Calculated properties

Calculations on orthorhombic KBiZr2O6 (Pmm2) with MACE-MPA-0 (machine-learned potential) yield a formation energy of -2.72 eV/atom.